trigonal RhBa2 (P-3m1, #164) (lattice fixed to that of Ba2Au) was studied in DFT (PBEsol), where its intrinsic resistivity at 300 K equals 47.3 μΩ·cm.
Within DFT (PBEsol), hexagonal SnCuSc (P6_3mc, #186) (lattice fixed to that of ScPtSn) (remark: doubtful) is found to have an intrinsic resistivity at 300 K of 20.4 μΩ·cm.
HfReSi (P-62m) (on the lattice of TaReSi) was studied in DFT (r2SCAN), where its intrinsic resistivity at 300 K equals 37.1 μΩ·cm.
trigonal Ga2Co2Ge (P-3m1, #164) was studied in DFT (r2SCAN), where its intrinsic resistivity at 300 K equals 13.0 μΩ·cm.
cubic AlCuNiZr (F-43m, #216) was studied in DFT (r2SCAN), where its intrinsic resistivity at 300 K equals 40.0 μΩ·cm.
Ti2Zn2NiCuAl2 (P-4m2) was studied in DFT (r2SCAN), where its intrinsic resistivity at 300 K equals 47.2 μΩ·cm.
Within DFT (r2SCAN), rhombohedral ZrYPSe (R3m, #160) (remark: doubtful) is found to have an intrinsic resistivity at 300 K of 62.1 μΩ·cm.
cubic Cu4PtMg (F-43m, #216) was studied in DFT (r2SCAN), where its intrinsic resistivity at 300 K equals 10.2 μΩ·cm.
hexagonal InNbTaC (P-6m2, #187) was studied in DFT (PBEsol), where its intrinsic resistivity at 300 K equals 20.0 μΩ·cm.
tetragonal ordered Hf0.5Zr0.5Zn (P4/mmm, #123) was studied in DFT (PBEsol) (remark: doubtful), where its intrinsic resistivity at 300 K equals 24.8 μΩ·cm.
Within DFT (r2SCAN), Cd2Zr2Zn (I4/mmm) (on the lattice of Mg2Zr2Zn) is found to have an intrinsic resistivity at 300 K of 33.9 μΩ·cm.
trigonal Al2TiNi (P3m1, #156) was studied in DFT (r2SCAN), where its intrinsic resistivity at 300 K equals 132.2 μΩ·cm.
V3C (Cmcm) was studied in DFT (PBEsol), where its intrinsic resistivity at 300 K equals 21.4 μΩ·cm.
Experiment gives AlTa (phase not stated) a resistivity of 27 μΩ cm. hexagonal AlTa (P-6m2, #187) was studied in DFT (PBEsol), where its intrinsic resistivity at 300 K equals 14.2 μΩ·cm.
orthorhombic ordered LaAl1.5Ga0.5 (Pmm2, #25) (lattice fixed to that of La2Al3Si) was studied in DFT (r2SCAN), where its intrinsic resistivity at 300 K equals 40.0 μΩ·cm.
cubic IrMoGe (F-43m, #216) (lattice fixed to that of TiIrGe) was studied in DFT (r2SCAN), where its intrinsic resistivity at 300 K equals 34.2 μΩ·cm.
Within DFT (r2SCAN), tetragonal ZnCu3 (P4/mmm, #123) is found to have an intrinsic resistivity at 300 K of 3.0 μΩ·cm.
orthorhombic Mo2TiNb (Imm2, #44) was studied in DFT (PBEsol), where its intrinsic resistivity at 300 K equals 12.0 μΩ·cm.
Within DFT (r2SCAN), ZrTiSi (P4/nmm) is found to have an intrinsic resistivity at 300 K of 39.2 μΩ·cm.
Within DFT (r2SCAN), trigonal HfNb3Ta2C6 (P3m1, #156) is found to have an intrinsic resistivity at 300 K of 31.6 μΩ·cm.
trigonal Al9CuAg2 (P-3m1, #164) was studied in DFT (PBEsol), where its intrinsic resistivity at 300 K equals 8.7 μΩ·cm.
Within DFT (r2SCAN), rhombohedral GaNi2Ca (R-3m, #166) is found to have an intrinsic resistivity at 300 K of 13.2 μΩ·cm.
Within DFT (r2SCAN), tetragonal Zn2Ir4NbHf (P4/mmm, #123) is found to have an intrinsic resistivity at 300 K of 8.9 μΩ·cm.
V3P (Pm-3n) was studied in DFT (r2SCAN), where its intrinsic resistivity at 300 K equals 53.8 μΩ·cm.